{"compound": "RhVO4", "space_group": "I41md", "method": "HSE06 hybrid DFT", "theoretical E_gap [eV]": 1.34}
{"compound": "NiAl2(P2S6)S2", "space_group": "C2/m", "method": "HSE06 hybrid DFT", "theoretical E_gap [eV]": 2.27}
{"compound": "Ti3W", "space_group": "P21/m", "method": "r2SCAN meta-GGA", "theoretical E_gap [eV]": 0.00}
{"compound": "Hg2Cd3SeS4", "space_group": "I-4m2", "method": "r²SCAN+rVV10", "theoretical E_gap [eV]": 0.49}
{"compound": "Co8Ni15B6", "space_group": "Fm-3m", "method": "r2SCAN meta-GGA", "theoretical E_gap [eV]": 0.00}
{"compound": "YMgO", "space_group": "Cmce", "method": "r2SCAN meta-GGA", "theoretical E_gap [eV]": 0.00}
{"compound": "TiMoAl2", "space_group": "Immm", "method": "r2SCAN meta-GGA", "theoretical E_gap [eV]": 0.00}
{"compound": "CuInSn2SiN4", "space_group": "P21/c", "method": "r²SCAN+rVV10", "theoretical E_gap [eV]": 1.13}
{"compound": "LiAl2Mo3O8", "space_group": "R-3m", "method": "r²SCAN+U", "theoretical E_gap [eV]": 2.77}
{"compound": "BaYGaTe4", "space_group": "Pnma", "method": "r2SCAN meta-GGA", "theoretical E_gap [eV]": 1.18}
{"compound": "Fe6Be7", "space_group": "R-3m", "method": "r2SCAN meta-GGA", "theoretical E_gap [eV]": 0.00}
{"compound": "Pd7RhSe8", "space_group": "P-4", "method": "r2SCAN meta-GGA", "theoretical E_gap [eV]": 0.00}
{"compound": "CdNiO2", "space_group": "Fd-3m", "method": "r²SCAN+U", "theoretical E_gap [eV]": 0.96}
{"compound": "ZrSn2Se6", "space_group": "C2/m", "method": "r²SCAN+rVV10", "theoretical E_gap [eV]": 0.40}
{"compound": "Nb4Fe5Ge3", "space_group": "C2/m", "method": "r2SCAN meta-GGA", "theoretical E_gap [eV]": 0.00}
{"compound": "Ra2ThO4", "space_group": "Pbca", "method": "HSE06 hybrid DFT", "theoretical E_gap [eV]": 4.06}
{"compound": "ordered MgSe0.75S0.25", "space_group": "R3m", "method": "r²SCAN+rVV10", "theoretical E_gap [eV]": 3.32}
{"compound": "soddyite (U2SiO8·2H2O)", "method": "r²SCAN+rVV10", "theoretical E_gap [eV]": 2.43}
{"compound": "ordered Bi2Te0.5S2.5", "space_group": "Pmn21", "method": "r²SCAN+rVV10", "theoretical E_gap [eV]": 1.37}
{"compound": "V6ZnIn", "space_group": "P4/mmm", "method": "r2SCAN meta-GGA", "theoretical E_gap [eV]": 0.00}
{"compound": "Mg4ScPS4", "space_group": "I4/m", "method": "r2SCAN meta-GGA", "theoretical E_gap [eV]": 1.80}
{"compound": "SiB2O5", "space_group": "C2221", "method": "HSE06 hybrid DFT", "theoretical E_gap [eV]": 7.91}
{"compound": "2H-molybdenum diselenide", "space_group": "P63/mmc", "method": "HSE06 hybrid DFT", "theoretical E_gap [eV]": 1.39, "measured": "band gap = 1.1 eV (n-type)"}
{"compound": "Cu3Pd(P2O7)2", "space_group": "P-1", "method": "HSE06 hybrid DFT", "theoretical E_gap [eV]": 3.46}